Calculated properties

compound; space group; system; theory; result
Zn4Pt2Ir; Cmmm; -; r2SCAN; "zz component of the Ir electric-field-gradient tensor in its principal axis system -12.7 ×10²¹ V/m²; ηQ(Ir) 0.71; Ir quadrupolar coupling magnitude 251 MHz; highest Ir NQR frequency 136 MHz; zz component of the Pt electric-field-gradient tensor in its principal axis system -6.08 ×10²¹ V/m²; ηQ(Pt) 0.57"
MgBa2O3; C2/c; hole carriers; HSE06+SOC; "max. power factor/τ (T = 300 K) 11 ×10¹⁰ W/(m K² s); max. power factor/τ (T = 600 K) 15 ×10¹⁰ W/(m K² s); max. power factor/τ (T = 900 K) 16 ×10¹⁰ W/(m K² s)"
CaTaNb2O8; Cmmm; -; r2SCAN; ηQ(Ta) 0.96
single-layer MoSSe (S side down) in contact with In(101); -; -; r2SCAN+rVV10; vacuum level shift on adding the 2D layer -0.063 eV
hexagonal antiperovskite Ba3SbN; -; V_Ba defect; HSE06; "(+2/+1) thermodynamic transition level above the valence band edge 0.35 eV; (+2/+1) thermodynamic transition level below the conduction band edge 1.08 eV"
CuBeGaSe3; Cm; V on Cu's site; DD-RSH-CAM; "(+1/0) thermodynamic transition level above the valence band edge 2.11 eV; (+1/0) thermodynamic transition level below the conduction band edge 0.22 eV"
GaCoLaN; P4/nmm; -; r2SCAN+SOC; orbital moment of Co for a-axis magnetisation 0.045 μB
Ga4Ni5V; P4/mmm; -; r2SCAN+SOC; "magnetic anisotropy energy density -0.11 MJ/m³; magnetocrystalline anisotropy energy -0.084 meV per magnetic atom"